DFT results

compound  symmetry  system  functional  remark  result
tantalum monocarbide (TaC)  Fm3̄m  randomly located tantalum vacancy defects (V_Ta), 12% of Ta sites, equivalent to 5.8 per 100 total lattice sites  PBEsol  some light atoms bonded to each other  density 13.2 g/cm³; volume change from the perfect crystal with as many sites (uncertain by 0.5 points or more) -1.1 %
solid Al2(C9H10NO)2(Me)4 (C9H10NO has SMILES [O-]C1CCCc2cccnc21)  -  molecular crystal, space group C2, 1 formula unit per primitive cell, an ordered model of a disordered crystal  rev-vdW-DF2  -  density 1.267 g/cm³; lattice constant along the unique axis 8.070 Å
Be-doped wurtzite ZnO with Be on 33.3% of cation sites  -  relaxed lattice parameters and positions (zero stress), one Zn₃₂Be₁₆O₄₈ SQS, no configurational averaging  r2SCAN+rVV10  -  density 5.262 g/cm³; effective polar phonon frequency (perpendicular to c) 459 cm-1; effective polar phonon frequency (along c) 437 cm-1
solid Ta(NMe2)4Cl  -  P21/c phase, molecular solid, 4 formula units in each primitive cell  rev-vdW-DF2  -  density 1.859 g/cm³; lattice constant along the unique axis 11.597 Å
monoclinic (P21/c) Hf0.5Zr0.5O2 with Dy on 18.8% of the cation sites and compensating vacancies on 4.69% of the O sites  -  stress-free, one quasi-random Hf13Zr13Dy6O61 cell  r2SCAN+rVV10  -  density 7.932 g/cm³; effective polar phonon frequency 334 cm-1
copper dialuminide (CuAl₂)  I4/mcm  random distribution of Al on the Cu sublattice, 9% of Cu sites, equivalent to 2.9 per 100 total lattice sites  PBEsol  -  density 4.31 g/cm³; volume change from the perfect crystal with as many sites (uncertain by 0.5 points or more) 1.3 %
Be-doped wurtzite ZnO with Be on 50% of cation sites  -  relaxed lattice parameters and positions (zero stress), one Zn₂₄Be₂₄O₄₈ SQS, no configurational averaging  r2SCAN+rVV10  -  density 4.874 g/cm³; effective polar phonon frequency (perpendicular to c) 489 cm-1; effective polar phonon frequency (along c) 485 cm-1
P42/nmc-phase HfO₂ whose cation sites are 18.8% Sb and whose O sites are 4.69% vacant, the vacancies compensating the dopant  -  relaxed lattice parameters and positions (zero stress), one Hf₂₆Sb₆O₆₁ SQS, no configurational averaging  r2SCAN+rVV10  the tetragonal cell is distorted, and is tetragonal only on average  density 9.666 g/cm³; effective polar phonon frequency 255 cm-1